Computed values

r2SCAN meta-GGA gives Nb₂PtAu (space group P4/mmm) a formation energy of -0.40 eV/atom.

r²SCAN+U predicts that Ba2CrO4 (space group P21/m) has a formation energy of -2.70 eV/atom.

r2SCAN meta-GGA gives ZrAgSn2 (space group P4/nmm) a formation energy of -0.31 eV/atom.

r²SCAN+rVV10 gives Hf₂AsS₂ (space group R3̄m) a formation energy of -1.50 eV/atom.

r²SCAN+rVV10 predicts that (NO2)ClO4 (space group C2/c) has a formation energy of -0.03 eV/atom. Measurements on (NO2)ClO4 (C2/c) find a formation enthalpy of 37 kJ/mol, or 0.0479 eV/atom (solid).

r2SCAN meta-GGA gives CsPb₂NpO₆ (space group R3) a formation energy of -1.99 eV/atom.

r2SCAN meta-GGA gives HfIrGe (space group Pnma) a formation energy of -0.90 eV/atom.

r²SCAN+rVV10 gives La₄SiSbS₂ (space group P2/m) a formation energy of -1.78 eV/atom.

r2SCAN meta-GGA predicts that Sr2Pt2Si (space group C2/c) has a formation energy of -0.96 eV/atom.

r2SCAN meta-GGA gives MnRh₂Ga₄ (space group P4/mmm) a formation energy of -0.51 eV/atom.

r2SCAN meta-GGA predicts that Ti₂Ni₂PtCuAl₂ (space group P4̄m2) has a formation energy of -0.66 eV/atom.

r2SCAN meta-GGA gives CaCu5In (space group I-4m2) a formation energy of -0.08 eV/atom.

r2SCAN meta-GGA gives HfAu₄Al₃ (space group R3̄m) a formation energy of -0.41 eV/atom.

r2SCAN meta-GGA gives BaGaSn₂ (space group P2₁/m) a formation energy of -0.51 eV/atom.

r2SCAN meta-GGA gives K2Tl3PuO6 (space group C2/m) a formation energy of -1.72 eV/atom.

r2SCAN meta-GGA predicts that LaPd2SnSb (space group P4/nmm) has a formation energy of -0.96 eV/atom.

r²SCAN+rVV10 predicts that C₂₆H₃₆N₄O₈Zn (space group P1̄) has a formation energy of -0.34 eV/atom.

r2SCAN meta-GGA predicts that La₂Ir₃ZnAl₄ (space group P4̄m2) has a formation energy of -0.80 eV/atom.

r2SCAN meta-GGA gives Nb₁₂Au₃Al (space group Pmmm) a formation energy of -0.16 eV/atom.

r2SCAN meta-GGA gives NaSr₃OsO₆ (space group R3̄c) a formation energy of -2.44 eV/atom.

r²SCAN+rVV10 gives SrPtBi3 (space group Pmn21) a formation energy of -0.48 eV/atom.

r2SCAN meta-GGA gives MnCoB (space group Pmma) a formation energy of -0.38 eV/atom.

r2SCAN meta-GGA predicts that Ni₂CuZn₈ (space group C2/m) has a formation energy of -0.13 eV/atom.

r2SCAN meta-GGA gives Cs2KIF8 (space group I-4m2) a formation energy of -2.30 eV/atom.

r²SCAN+rVV10 predicts that Co₂TaTe₂ (space group Pnma) has a formation energy of -0.26 eV/atom.

r2SCAN meta-GGA predicts that NaRhUS₃ (space group Cmcm) has a formation energy of -1.31 eV/atom.

r2SCAN meta-GGA gives Ag3MgF7 (space group C2/m) a formation energy of -1.91 eV/atom.

r²SCAN+rVV10 gives C₂H₈N₈O₆ (space group P1̄) a formation energy of -0.20 eV/atom.

r2SCAN meta-GGA gives Zr6TiRh5 (space group Immm) a formation energy of -0.67 eV/atom.

r²SCAN+rVV10 predicts that Rb₂In₂Sb₃ (space group P2₁/c) has a formation energy of -0.49 eV/atom.

r2SCAN meta-GGA predicts that Sc₅Ge₃S (space group P6₃/mcm) has a formation energy of -1.20 eV/atom.

r2SCAN meta-GGA gives Li2Rh2P (space group P4/mbm) a formation energy of -0.65 eV/atom.